* 4H-silicon carbide, Na on the C site, substitution at the 2b Wyckoff site, 4-fold coordinated by silicon, mean distance 1.88 Å, chemical potentials set to those of the pure elements: DFT-HSE06 (remark: not checked against measurements) energy of formation for net charge -1 with the electron chemical potential at the VBM 12.38 eV
* formation of the SH⁺ fragment ion via e⁻ + Nb(SH) → Nb + SH⁺ + 2e⁻ in the gas phase: B2GP-PLYP-D3(BJ)//ωB97X-D3(BJ) (remark: not checked against measurements) E_th (thermochemical, 0 K) 13.93 eV
* a-InGaZnO (In:Ga:Zn = 2:1:1), Zn atom (neighbours O at 1.98, 2.00 and 2.01 Å; H at 1.64 Å; nearest metal Zn at 2.96 Å; 1.64 Å from the defect) at interstitial H (charge -1; as H on metal; nearest metals Zn at 1.6 Å, In at 2.0 Å, In at 2.4 Å, Zn at 2.8 Å and Ga at 3.7 Å): DFT-r2SCAN (remark: not checked against measurements; a learned potential made the glass; usually not the lowest form at this charge; includes a lasting rearrangement of the glass; without the cell's charged background, about 0.2 eV higher per unit of positive charge; with the core hole its sign may differ) initial-state Zn 1s core-level shift (CLS) from the mean Zn binding energy in the defect-free film 0.32 eV, Zn 1s binding energy shift in the initial-state approximation, relative to the same atom without the defect 0.25 eV
* Ni3Si (trinickel silicide) (Pm-3m), nitrogen trapped by the nickel vacancy, nearest neighbors of N: 5 Ni: DFT-r2SCAN QTAIM atomic charge q(N) -0.96 e, volume of the N atom's Bader basin 7.9 Å3
* Mo_5 cluster supported on a WSe2 monolayer, lowest-energy structure found, unreacted with the surface: r2SCAN+rVV10 (remark: this method missed its lab check; rests on an intact structure that is metastable against reacting with the surface) detachment energy of one atom to an isolated adatom 3.45 eV, energy to split into supported clusters of 3 and 2 atoms 4.26 eV
* diffusion of the interstitial N along the Σ3 (111)[1-10] symmetric tilt grain boundary in CsCl-type RhAl: RPBE (remark: not checked against measurements) activation energy for migration along [1-10] 0.38 eV, activation energy for migration along [11-2] 0.38 eV, excess migration barrier over bulk for the easiest direction 0.23 eV, migration barrier in the easiest direction minus the bulk's, plus the segregation energy -0.84 eV
* gaseous ZrCl4(PH3), name: tetrachloro(phosphine)zirconium: ωB97M-V//ωB97X-D3(BJ) ΔE_relax (cation, neutral geometry → cation geometry) -0.84 eV, anion relaxation energy (E_relaxed − E_neutral geometry) -0.47 eV
* amorphous InGaZnO4 (a-InGaZnO4), O atom (bonded to 3 In; 2.46 Å from the defect) at an O vacancy (charge +2; the missing O was bonded to 3 In and 1 Ga; nearest metals In at 2.1 Å, Ga at 2.3 Å, In at 2.5 Å, In at 3.0 Å and Ga at 3.3 Å): HSE06 on r2SCAN geometries (remark: such values missed their lab check; a learned potential made the glass; includes a lasting rearrangement of the glass) ¹⁷O quadrupole coupling C_Q (eQV_zz/h) 6.84 MHz
* gaseous TaFCl3, name: trichlorofluorotantalum: ωB97X-D3(BJ) distance between Ta and F 1.863 Å, Ta–Cl distance (center to ligand) 2.280 Å, smallest chlorine–tantalum–chlorine angle 102 deg, largest angle subtended at Ta by two Cl atoms 124 deg, smallest angle subtended at tantalum by its chlorine and fluorine neighbours 101 deg, maximum Cl-Ta-F angle 129 deg
* a-InGaZnO (In:Ga:Zn = 2:1:2), O atom (bonded to 1 In and 3 Zn at 2.00 to 2.09 Å), melt-quench model no. 3, without defects: DFT-r2SCAN (remark: such values missed their lab check; a learned potential made the glass) ¹⁷O quadrupole coupling C_Q (eQV_zz/h) 1.47 MHz, asymmetry parameter of the nuclear quadrupole interaction 0.59
* wurtzite AlN alloyed with Zn and Ti at 12.5% and 12.5% of the cation sites, respectively, zero stress, one Al36Zn6Ti6N48 special quasirandom structure (SQS): DFT-HSE06 static dielectric constant perpendicular to c at fixed strain 9.23, ε_∥(0) for E ∥ c at fixed strain 11.86
* amorphous In-Ga oxide (In:Ga = 1:5), In atom (neighbours O at 2.09, 2.11, 2.17, 2.18 and 2.24 Å; nearest metal Ga at 3.10 Å; 2.15 Å from the defect) at an O vacancy (charge +1; the missing O was bonded to 1 In and 2 Ga; nearest metals Ga at 1.8 Å, Ga at 2.0 Å, In at 2.1 Å, Ga at 3.6 Å and Ga at 3.6 Å): DFT-r2SCAN (remark: not checked against measurements; a learned potential made the glass; this method's Ga and In couplings were 30 to 70% too small in two measured radicals; the isotropic part lacks core polarization; this form is never the stable one in HSE06) ¹¹⁵In isotropic hyperfine coupling constant 523 MHz, ¹¹⁵In hyperfine coupling tensor principal component (smallest in magnitude) 499 MHz, ¹¹⁵In A-tensor principal value (middle by absolute value) 502 MHz, ¹¹⁵In HFCC (largest-magnitude principal component) 569 MHz
* HfO2 (hafnia) (P21/c), tensile loading ∥ [001], lateral and shear stresses relaxed, baddeleyite structure, a < b < c, monoclinic angle β = 100°: DFT-r2SCAN strain energy at 7.8% tensile strain 50.9 meV/atom
* the reaction SiOCH(CH2N(CH3)2)(CH3)* → dmap* + Si* on Ni/Si-terminated NiSi(010) (axes b < a < c), dmap: 1-dimethylamino-2-propoxide: harmonic transition-state theory on rev-vdW-DF2 (remark: this method missed its lab check on barriers) log10 k_f(200 °C) in s⁻¹ 4.0, log10 k_f(300 °C) in s⁻¹ 5.5, log10 k_f(400 °C) in s⁻¹ 6.5, log10 of the reverse rate constant in s⁻¹ at 300 °C, per site at unit coverages 3.2
* a-InGaZnO (In:Ga:Zn = 2:1:3), Ga atom (bonded to 5 O at 1.87 to 2.08 Å), melt-quench model no. 1, without defects: DFT-r2SCAN (remark: such values missed their lab check; a learned potential made the glass) ⁷¹Ga quadrupole coupling constant (C_Q) -10.7 MHz, asymmetry parameter of the nuclear quadrupole interaction 0.57
* aqueous [InCl2(OH)(H2O)3] complex, singlet state, octahedral geometry: B3LYP-D4/C-PCM with no outer waters shortest In–Cl bond distance 2.459 Å, longest In–Cl bond length 2.473 Å, In–OH bond length 2.075 Å, shortest In–O_w bond distance 2.328 Å, longest In–OH2 bond length 2.378 Å
* a free-standing (100) film of 6 cation layers cut from monoclinic (P21/c) ZrO2, 1×2 cell, bare: r2SCAN+rVV10 (remark: not checked against measurements) average bond length of 2-fold coordinated surface O 1.98 Å, mean net Bader charge of surface O coordinated to 2 metal atoms -1.21 e, average bond length of 4-fold coordinated surface O 2.25 Å, mean net Bader charge of surface O coordinated to 4 metal atoms -1.39 e
* Ge (germanium), substitutional C, at the measured lattice, charge 0, Td symmetry, local vibrational mode: the only one, 3-fold degenerate: DFT-r2SCAN kinetic energy distribution (KED) fraction for the C atom in the defect 0.94
* reaction cyclo[CH2CH2CH2CHCHCH]* → chd* + H* on Si-terminated Mo5Si3(110), chd: 1,3-cyclohexadiene: harmonic transition-state theory on optB88-vdW//rev-vdW-DF2 (remark: the same calculation in rev-vdW-DF2 missed its lab check on barriers) log10 k_f(200 °C) in s⁻¹ 6.7, log10 k_f(300 °C) in s⁻¹ 7.8, log10 k_f(400 °C) in s⁻¹ 8.6, log10 of the reverse rate constant in s⁻¹ at 300 °C, per site at unit coverages 4.1
* bare Mo(110) surface, ordered monolayer of the thiol C18H38S (R-SH → RS* + ½ H2, R = octadecyl), areal density 3.58 nm⁻², 1-molecule supercell: BEEF-vdW on rev-vdW-DF2 geometries (remark: not checked against measurements) average reaction energy per adsorbate (uncoated surface and gas as reference, negative = favourable) -3.43 eV, work function of the bare surface 4.79 eV
* Zn2SnO4 (zinc orthostannate) (P4122), Ag on the Sn site: DFT-HSE06 most positive thermodynamically stable charge state 1 e, lowest charge state that is stable -2 e
* YCp3 adsorbed on hydroxylated α-Al2O3(0001), with 15.3 bridging OH per nm², molecular adsorbate, areal density 0.73 nm⁻²: HSE06-D3//r2SCAN+rVV10 (remark: not checked against measurements) binding energy to the surface (negative if bound) -1.11 eV
* B20 CoSi(001) / 4 atomic planes of rock-salt TiN(001) / B20 CoSi(001) junction, stack listed bottom to top, 1:2:1 surface unit cells, maximum strain 2.4%, twist between close-packed rows of successive crystals 23° then 23°: LDA + Landauer transport (remark: the same calculation in r2SCAN missed its lab check on sharp joins of pure metals; an idealized interface; sensitive to the cell, as the crystal has few channels; its magnetic state is unsure) area-specific resistance 220 fΩ m², mean electron reflection probability 94.2 %, conductance per area from the Landauer formula 0.004278 ×10¹⁵ S/m²
* fluorosilicate glass (SiOF) with 7% F (modelled as Si36F8O68), reaction Si-F + HCl → Si-Cl + HF of one molecule with one Si-F bond, at the bond with the lowest transition state found: r2SCAN on r2SCAN+rVV10 geometries (remark: barely checked against measurements; the glass is a bond-switching model; probably about 0.2 eV too low, to judge by coupled cluster on molecules) energy barrier relative to the most stable pre-reaction complex at the bond 1.65 eV
* clean Ru(0001) surface, N atom (bonded to 2 H, and to 2 Ru of the surface) of intact adsorbed NH2, coverage = 0.99/nm2: r2SCAN ΔSCF on r2SCAN+rVV10 geometries (remark: not checked against measurements) nitrogen 1s core-electron binding energy shift (ΔCEBE) from N bonded to 3 H in gaseous NH3, after addition of the work function of the surface without adsorbate -2.48 eV, initial-state component of the N 1s XPS chemical shift with respect to N coordinated by 3 H in gaseous NH3, after addition of the adsorbate-free substrate's work function 2.16 eV, N 1s binding-energy shift due to final-state effects, relative to nitrogen bonded to 3 hydrogen atoms in gaseous NH3, after adding the work function of the surface without adsorbates -4.64 eV
* gas-phase reaction Si(CH3)3(OH) → Si(CH3)2(O) + CH4: CCSD(T)//PBE0-D3(BJ) (remark: not checked against measurements) ΔH_rxn at 298 K 162.5 kJ mol⁻¹
* gaseous triethylindium (InEt3), C atom (bonded to 3 H and C; one of 3 alike), molecule in vacuo: PBEsol ΔSCF on r2SCAN+rVV10 geometries (remark: its lab check passed, but lacked some of these elements) C 1s XPS binding energy on the vacuum scale with single-line experimental calibration 290.28 eV, shift in C 1s core ionisation energy relative to carbon attached to 4 H in CH4 gas -0.56 eV
* two-atom system of uncharged Ar and Sn in free space, most stable electronic state found, plus sign indicates excess positive charge on the Sn side: scalar-relativistic r2SCAN electric dipole moment at an internuclear distance of 1.2 Å -4.45 D, electric dipole moment at an internuclear distance of 1.3 Å -4.86 D, electric dipole moment at an internuclear distance of 1.4 Å -5.03 D, electric dipole moment at an internuclear distance of 1.5 Å -5.02 D, electric dipole moment at an internuclear distance of 1.6 Å -4.89 D, electric dipole moment at an internuclear distance of 1.8 Å -4.37 D
* AlB2-type scandium diboride: r2SCAN + Boltzmann transport (remark: this method missed its lab check) phonon-limited electrical resistivity along a at 673 K 26.9 μΩ cm, phonon-limited electrical resistivity along c at 673 K 31.0 μΩ cm, phonon-limited electrical resistivity at 673 K, averaged over directions 28.1 μΩ cm
* isolated slab of 6 cation layers cut parallel to the (-201) plane of β-Ga2O3 (space group C2/m), indexed on a 12.2 × 3.0 × 5.8 Å cell, 2×1 cell, with 1 × (O replaced by 2 F) on each face per 45 Å² cell: r2SCAN+rVV10 (remark: the same calculation in HSE06 missed its lab check; the k-mesh can miss a band edge) ionisation energy from the bulk band edge (mean of both faces) 9.57 eV
* a-InGaZnO (In:Ga:Zn = 1:3:6), Zn atom (bonded to 4 O; to 3 O without the defect; 3.46 Å from the defect) at interstitial H (charge +1; as a hydroxyl; nearest metals Zn at 2.5 Å, In at 2.5 Å, Zn at 2.8 Å, In at 2.8 Å and Zn at 2.8 Å): DFT-r2SCAN (remark: not checked against measurements; a learned potential made the glass; without the cell's charged background, about 0.2 eV higher per unit of positive charge; with the core hole its sign may differ) initial-state Zn 1s core-level shift (CLS) from the mean Zn binding energy in the defect-free film 0.26 eV, Zn 1s binding energy shift in the initial-state approximation, relative to the same atom without the defect -0.31 eV
* gaseous Ru(acac)⁺, triplet, cation of: (acetylacetonato)ruthenium: ωB97X-D3(BJ) net atomic charge of ruthenium in the Hirshfeld scheme 0.81 e, Hirshfeld charge on the acac ligand 0.18 e, spin population (Hirshfeld) of the ruthenium atom 1.92, Hirshfeld spin population on the acetylacetonato ligand 0.08